Calculated properties

Crystal	Space group	System	Functional	Remark	Result
a-In–Ga–Zn–O with cation ratio In:Ga:Zn = 2:1:2	-	Ga atom (neighbours O at 1.84, 1.85 and 1.86 Å; H at 1.62 Å; nearest metal Zn at 2.95 Å; 1.62 Å from the defect) at an O vacancy holding one H (charge +1; as H on metal; the missing O was bonded to 1 In, 1 Ga and 1 Zn; nearest metals Ga at 1.9 Å, Zn at 2.2 Å, Zn at 2.7 Å, In at 3.0 Å and Ga at 3.7 Å)	LAK ΔSCF on r²SCAN geometries	not checked against measurements; a learned potential made the glass; without the cell's charged background, about 0.2 eV higher per unit of positive charge	core-level Ga 2p binding-energy shift (relative to its element's mean in the defect-free film) 0.37 eV
niobium (110) surface, bare before adsorption, with 19.6 × 10¹⁴ H atoms/cm² adsorbed	-	0.92 nm^2 surface supercell	rev-vdW-DF2//r²SCAN+rVV10	r2SCAN+rVV10 missed its lab check on level shifts	work function 4.53 eV; change in work function from the unmodified surface -0.19 eV
a-In–Ga–Zn–O with cation ratio In:Ga:Zn = 10:1:1	-	O atom (bonded to 3 In; 1.92 Å from the defect) at two interstitial H from a split H2 (charge 0; as one H on metal and a hydroxyl; the metals nearest to either H are In at 1.9 Å, In at 2.0 Å, In at 2.5 Å, In at 2.6 Å and In at 2.7 Å)	DFT (r2SCAN)	not checked against measurements; a learned potential made the glass; with the core hole its sign may differ	initial-state O 1s binding-energy shift (relative to its element's mean in the defect-free film) -0.13 eV; initial-state O 1s binding-energy shift (relative to the same atom without the defect) 0.44 eV
SiH4 adsorbed on Si-terminated tetragonal MoSi2(112) precovered with 3.6 (Cp) per nm²	-	cell cross-section 1.65 nm^2	optB88-vdW//rev-vdW-DF2	the same calculation in rev-vdW-DF2 missed its lab check on clean surfaces; the search may have missed a lower arrangement of the layer; the clean surface's cell may differ in width	change in adsorption energy from the clean surface (positive if weaker) -0.02 eV
zinc blende SiGe	F-43m	Si-site vacancy adjacent to a substitutional B impurity at the Ge site, ordered alloy, charge state -1, C_3v symmetry	HSE06 at r²SCAN's lattice	the ground state's spin is unsure; another spin is lower in r2SCAN	mean distance from B to 3 Si neighbours (for the defect's B, 64-site cell, one k-point) 2.040 Å
substrate-free ZrO2 film 8 cation layers thick, cut parallel to the (201) plane of the antipolar Pbca crystal	-	6 adsorbed H2O per face per 75 Å² surface unit cell, indices based on a 10.1 × 5.3 × 5.1 Å unit cell	r²SCAN+rVV10	this method missed its lab check	surface energy (mean of both faces, relative to the crystal and free H2O at 0 K) -0.07 J/m2; energy change from the bare film (per H2O taken up, negative if favorable) -1.435 eV
WSe2	P6_3/mmc	2H structure, (0001)[1-100] shear strain applied, other strain components free to relax	r²SCAN+rVV10	-	strain normal to the plane (at 1.4% shear strain) 0.0 %; strain normal to the plane (at 2.4% shear strain) 0.1 %; strain normal to the plane (at 3% shear strain) 0.2 %; strain normal to the plane (at 3.5% shear strain) 0.3 %; strain normal to the plane (at 4.4% shear strain) 0.4 %; strain normal to the plane (at 5.2% shear strain) 0.6 %
AlRu	Pm-3m	random distribution of Nb on the Al sublattice, 12% of Al sites, equivalent to 6.1 per 100 total lattice sites, no thermal vibrations, isotropic average	r²SCAN + Kubo-Greenwood on PBEsol geometries	-	residual resistivity 28.1 μΩ cm; residual resistivity per defect concentration 4.6 μΩ cm per % of sites
amorphous In-Zn oxide (In:Zn = 1:3)	-	O atom (neighbours Zn at 1.91 Å (which has 4 O), Zn at 1.93 Å (4 O), In at 2.08 Å (4 O); 2.58 Å from the defect) at an O vacancy holding two H (charge 0; as two H on metals; the missing O was bonded to 3 In and 1 Zn; nearest metals In at 1.7 Å, Zn at 2.3 Å, In at 2.4 Å, In at 2.7 Å and In at 3.6 Å)	HSE06 ΔSCF on r²SCAN geometries	not checked against measurements; a learned potential made the glass	core-level O 1s binding-energy shift (relative to its element's mean in the defect-free film) -1.02 eV
W(110)-(2×1) with 0.5 ML of O in threefold hollow sites	-	surface W atom (bonded to H, O and 10 W, and to S of the adsorbate; 1.1 Å below the adsorbate-free surface's top heavy atom) beside the adsorbed product of the step H2S → SH* + H* (H2S dissociates at a bond to H), adsorbed at an areal density of 0.88/nm²	RPBE ΔSCF on r²SCAN+rVV10 geometries	its lab check passed, but had no case like this; the product may have lower forms	core-level W 4f7/2 binding energy (from the Fermi level, calibrated to one measured line) 31.68 eV; core-level W 4f7/2 binding-energy shift (relative to the substrate's own line) 0.29 eV
gaseous NiCl2(SMe2)	-	name: dichloro(dimethyl sulfide)nickel	G0W0@ωB97X-D3(BJ)//ωB97X-D3(BJ)	not checked against measurements	binding energy of occupied level 7 (counted from the highest, with levels of like energy grouped) 11.2 eV; binding energy of occupied level 8 (counted from the highest, with levels of like energy grouped) 11.3 eV; binding energy of occupied level 9 (counted from the highest, with levels of like energy grouped) 11.4 eV; binding energy of occupied level 10 (counted from the highest, with levels of like energy grouped) 11.5 eV; binding energy of occupied level 11 (counted from the highest, with levels of like energy grouped) 11.7 eV; binding energy of occupied level 12 (counted from the highest, with levels of like energy grouped) 11.8 eV
4H-SiC	P63mc	Hg on Si's site, 4H polytype, charge 0, spin 1, on the hexagonal site of Si, about Cs symmetry, nucleus: Si with 4 C at 1.84 to 1.88 Å, 1.84 Å from the atom with the most spin	r²SCAN on HSE06 geometries	the isotropic part lacks core polarization	isotropic ²⁹Si hyperfine coupling a 10.9 MHz; axial ²⁹Si hyperfine coupling b (A∥ = a + 2b) 0.22 MHz
the aqueous equilibrium [TaO(OH)4(H2O)]⁻ + C6H6O3 ⇌ [TaO(C6H5O3)(OH)3]⁻ + 2 H2O	-	ligand, in any protonation state: maltolate	ωB97M-V/SMD//B3LYP-D4 with no outer waters	not checked against measurements, and ωB97M-V/SMD's mean absolute error on binding constants is 9.3 log units	log10 of the equilibrium constant at 25 °C 7.9; standard Gibbs energy of reaction at 25 °C -45.2 kJ/mol
SiH3N(CH3)2 adsorbate on the Si-terminated (111) surface of CoSi2 precovered with 4.0 C₅H₅ per nm²	-	cell cross-section 1.49 nm^2	r²SCAN+rVV10//rev-vdW-DF2	the same calculation in rev-vdW-DF2 missed its lab check on clean surfaces; an adsorbed state may be short-lived; the layer has a lower arrangement that the search missed	adsorption energy (negative if bound) -0.55 eV
second intermediate in the aqueous cleavage of the Ge-Ge bond of GeH(GeH3)(OH)-GeH3 (a cluster model of germanium) by NH2O⁻	-	3 further explicit waters, etchant at 1 mol/L, associative path; at this point: with the bond broken and a new group on the center	ωB97M-V/SMD//B3LYP-D4	-	intrinsic atomic orbital charge on the central Ge 1.02 e; intrinsic atomic orbital charge on the leaving Ge -0.40 e
gaseous Hf(C12H28N2Si2)2 (C12H28N2Si2 has SMILES C[Si](C)(C)[N-]C1CCCCC1[N-][Si](C)(C)C)	-	from the crystal with space group P31, 3 formula units per primitive cell, hypothetical packing copied from the Zr analogue	rev-vdW-DF2	-	dipole moment 0.00 D; mean Hf-N bond length 2.048 Å